Calculated properties

compound  case  functional  remark  C44 [GPa]  C55 [GPa]  C66 [GPa]
polar Pca2₁ Hf0.5Zr0.5O2 containing Y on 6.25% of cation sites together with compensating O-site vacancies on 1.56% of O sites  (001) thin film under +1% epitaxial strain, equal biaxial, one Hf15Zr15Y2O63 SQS supercell, single-domain, Cartesian 1 along the longest lattice vector of the polar cell, 3 along +P with fluorite as the zero of polarization  DFT-PBEsol  not checked against measurements  79  71  103
polar o-phase of Hf0.5Zr0.5O2 (Pca2₁)  (101) thin film under -3% epitaxial strain, equal biaxial, one Hf16Zr16O64 SQS supercell, single-domain, Cartesian 1 along the longest lattice vector of the polar cell, 3 along +P with fluorite as the zero of polarization  DFT-r2SCAN  not checked against measurements  100  97  146
polar o-ZrO2 with 12.5% of the cations replaced by Ce  (111) thin film under +2% epitaxial strain, equal biaxial, one Zr28Ce4O64 SQS supercell, single-domain, Cartesian 1 along the longest lattice vector of the polar cell, 3 along +P with fluorite as the zero of polarization  DFT (LDA)  not checked against measurements  74  64  94
polar Pca2₁ ZrO2 with anion-site N at 3.12% and charge-compensating O vacancies at 1.56% of the O sites  Zr32O61N2 cell, single-domain (001) film at 0% equibiaxial strain, index 1 for the long axis and 3 for the direction of polarization with respect to fluorite  DFT-r2SCAN  not checked against measurements  81  79  112
polar orthorhombic (Pca21) Hf0.5Zr0.5O2 with Mg on 3.12% of the cation sites and compensating vacancies on 1.56% of the O sites  (001) film at -1% biaxial strain, one quasi-random Zr16Hf15MgO63 cell, single domain, axis 1 the long one and 3 along the polarization as counted from fluorite  DFT-r2SCAN  not checked against measurements  87  86  127
orthorhombic Pca2_1 ZrO2 with La and Gd on 3.12% and 3.12% of the cation sites and compensating V_O on 1.56% of the O sites  no applied stress, random alloy modelled by one Zr30LaGdO63 SQS, single-domain, axis convention: 1 the longest axis, 3 parallel to P on the fluorite-referenced branch  r2SCAN+rVV10  not checked against measurements  83  81  112
polar o-ZrO2 with 6.25% of the cations replaced by Ti  (111) thin film under +1% epitaxial strain, equal biaxial, one Zr30Ti2O64 SQS supercell, single-domain, Cartesian 1 along the longest lattice vector of the polar cell, 3 along +P with fluorite as the zero of polarization  r2SCAN+rVV10  not checked against measurements  81  66  110
polar orthorhombic (Pca21) HfO2 with Si on 3.12% of the cation sites and Sn on 3.12% of the cation sites  stress-free, one quasi-random Hf30SiSnO64 cell, single domain, axis 1 the long one and 3 along the polarization as counted from fluorite  DFT-PBEsol  not checked against measurements  85  72  114
polar orthorhombic (Pca21) Hf0.5Zr0.5O2 with N on 9.38% of the anion sites and compensating vacancies on 4.69% of the O sites  stress-free, one quasi-random Hf16Zr16O55N6 cell, single domain, axis 1 the long one and 3 along the polarization as counted from fluorite  DFT (LDA)  not checked against measurements; the polar phase is strongly distorted; a more distorted form of the stress-free polar phase is lower  67  69  101
polar Pca2₁ Hf0.5Zr0.5O2 containing Al on 6.25% of cation sites together with compensating O-site vacancies on 1.56% of O sites  (001) thin film under -1% epitaxial strain, equal biaxial, one Hf15Zr15Al2O63 SQS supercell, single-domain, Cartesian 1 along the longest lattice vector of the polar cell, 3 along +P with fluorite as the zero of polarization  DFT (LDA)  not checked against measurements  75  77  120
HfO2:Al (Pca2₁, Al on 6.25% of cation sites, 1.56% of O sites vacant for charge balance), dopants filling adjacent (010) cation planes in turn  cell and ions relaxed to zero stress, Hf30Al2O63 cell, single-domain state, 1 along the long axis, 3 along P measured from the fluorite phase  DFT-r2SCAN  not checked against measurements  85  63  110
polar orthorhombic (Pca21) Hf0.5Zr0.5O2 with Mg on 3.12% of the cation sites and compensating vacancies on 1.56% of the O sites  stress-free, one quasi-random Zr16Hf15MgO63 cell, single domain, axis 1 the long one and 3 along the polarization as counted from fluorite  DFT (LDA)  not checked against measurements  84  88  125
polar Pca2₁ ZrO2 containing Y on 12.5% of cation sites together with compensating O-site vacancies on 3.12% of O sites  (111) thin film under 0% epitaxial strain, equal biaxial, one Zr28Y4O62 SQS supercell, single-domain, Cartesian 1 along the longest lattice vector of the polar cell, 3 along +P with fluorite as the zero of polarization  DFT (LDA)  not checked against measurements; a more distorted form of the stress-free polar phase is lower  66  66  99
polar orthorhombic (Pca21) ZrO2 with Ce on 6.25% of the cation sites  (001) film at 0% biaxial strain, one quasi-random Zr30Ce2O64 cell, single domain, axis 1 the long one and 3 along the polarization as counted from fluorite  DFT-r2SCAN  not checked against measurements  83  78  114
Pca2_1 Hf0.5Zr0.5O2:Ge with 6.25% Ge on the cation sublattice and 3.12% uncompensated O vacancies on the O sublattice  no applied stress, random alloy modelled by one Hf15Zr15Ge2O62 SQS, single-domain, axis convention: 1 the longest axis, 3 parallel to P on the fluorite-referenced branch  DFT-HSE06  not checked against measurements  85  73  102
polar orthorhombic (Pca21) HfO2 with Sc on 6.25% of the cation sites and W on 3.12% of the cation sites  stress-free, one quasi-random Hf29Sc2WO64 cell, single domain, axis 1 the long one and 3 along the polarization as counted from fluorite  r2SCAN+rVV10  not checked against measurements  96  95  137
polar Pca2₁ phase of ZrO2 with 3.12 cat.% Ge and 3.12 cat.% Ti  no applied stress, random alloy modelled by one Zr30GeTiO64 SQS, single-domain, axis convention: 1 the longest axis, 3 parallel to P on the fluorite-referenced branch  DFT-HSE06  not checked against measurements  81  58  102
Pca2_1 HfO2:Sn with 3.12% Sn on the cation sublattice and 3.12% uncompensated O vacancies on the O sublattice  no applied stress, random alloy modelled by one Hf31SnO62 SQS, single-domain, axis convention: 1 the longest axis, 3 parallel to P on the fluorite-referenced branch  DFT (LDA)  not checked against measurements  90  95  126
polar Pca2₁ ZrO2 containing Bi on 6.25% of cation sites together with compensating O-site vacancies on 1.56% of O sites  no applied stress, random alloy modelled by one Zr30Bi2O63 SQS, single-domain, axis convention: 1 the longest axis, 3 parallel to P on the fluorite-referenced branch  r2SCAN+rVV10  not checked against measurements  83  80  110
polar orthorhombic (Pca21) HfO2 with La on 6.25% of the cation sites, compensating vacancies on 1.56% of the O sites and uncompensated vacancies on 1.56% of the O sites  stress-free, one quasi-random Hf30La2O62 cell, single domain, axis 1 the long one and 3 along the polarization as counted from fluorite  DFT-PBEsol  not checked against measurements; the gap is narrow, which makes responses unsure  86  80  113
V-doped polar orthorhombic (Pca2_1) HfO2 with V on 12.5% of the cation sites and compensating vacancies on 3.12% of the cation sites  no applied stress, random alloy modelled by one Hf27V4O64 SQS, single-domain, axis convention: 1 the longest axis, 3 parallel to P on the fluorite-referenced branch  DFT-HSE06  not checked against measurements  74  41  77
polar Pca2₁ phase of Hf0.5Zr0.5O2 with 3.12 cat.% Gd and 3.12 cat.% Ta  no applied stress, random alloy modelled by one Hf15Zr15GdTaO64 SQS, single-domain, axis convention: 1 the longest axis, 3 parallel to P on the fluorite-referenced branch  DFT-HSE06  not checked against measurements  93  84  126
polar Pca2₁ phase of ZrO2 with 6.25 cat.% Y and 6.25 cat.% Ta  (001) thin film under -2% epitaxial strain, equal biaxial, one Zr28Y2Ta2O64 SQS supercell, single-domain, Cartesian 1 along the longest lattice vector of the polar cell, 3 along +P with fluorite as the zero of polarization  DFT-PBEsol  not checked against measurements  83  93  136
polar Pca2₁ ZrO2 containing Al on 6.25% of cation sites together with compensating O-site vacancies on 1.56% of O sites  (001) thin film under -3% epitaxial strain, equal biaxial, one Zr30Al2O63 SQS supercell, single-domain, Cartesian 1 along the longest lattice vector of the polar cell, 3 along +P with fluorite as the zero of polarization  DFT-r2SCAN  not checked against measurements  70  72  118
polar o-phase of ZrO2 (Pca2₁)  film orientation (001), biaxial strain -3%, domain state: single, tensor axes: 1 = long axis, 3 = P direction from the fluorite reference  DFT (LDA)  not checked against measurements  91  109  157
polar orthorhombic (Pca21) HfO2 with La on 6.25% of the cation sites, Ce on 3.12% of the cation sites and compensating vacancies on 1.56% of the O sites  stress-free, one quasi-random Hf29La2CeO63 cell, single domain, axis 1 the long one and 3 along the polarization as counted from fluorite  r2SCAN+rVV10  not checked against measurements  90  81  117
polar o-Hf0.5Zr0.5O2 with 9.38% of the cations replaced by Ce  no applied stress, random alloy modelled by one Zr15Hf14Ce3O64 SQS, single-domain, axis convention: 1 the longest axis, 3 parallel to P on the fluorite-referenced branch  DFT-PBEsol  not checked against measurements  81  80  115
polar orthorhombic (Pca21) ZrO2 with Bi on 12.5% of the cation sites and compensating vacancies on 3.12% of the O sites  stress-free, one quasi-random Zr28Bi4O62 cell, single domain, axis 1 the long one and 3 along the polarization as counted from fluorite  DFT (LDA)  not checked against measurements  74  61  98
polar orthorhombic (Pca21) HfO2 with Ca on 6.25% of the cation sites and compensating vacancies on 3.12% of the O sites  (001) film at -2% biaxial strain, one quasi-random Hf30Ca2O62 cell, single domain, axis 1 the long one and 3 along the polarization as counted from fluorite  DFT-r2SCAN  not checked against measurements  92  88  127
polar o-HfO2 with 9.38% of the cations replaced by Ti  no applied stress, random alloy modelled by one Hf29Ti3O64 SQS, single-domain, axis convention: 1 the longest axis, 3 parallel to P on the fluorite-referenced branch  DFT (LDA)  not checked against measurements  92  94  139
polar Pca2₁ Hf0.5Zr0.5O2 containing La on 6.25% of cation sites together with compensating O-site vacancies on 1.56% of O sites  (001) thin film under -1% epitaxial strain, equal biaxial, one Hf15Zr15La2O63 SQS supercell, single-domain, Cartesian 1 along the longest lattice vector of the polar cell, 3 along +P with fluorite as the zero of polarization  r2SCAN+rVV10  not checked against measurements  89  86  123
polar o-Hf0.5Zr0.5O2 with 6.25% of the cations replaced by Ge  (111) thin film under +2% epitaxial strain, equal biaxial, one Hf15Zr15Ge2O64 SQS supercell, single-domain, Cartesian 1 along the longest lattice vector of the polar cell, 3 along +P with fluorite as the zero of polarization  DFT-r2SCAN  not checked against measurements  75  -68  77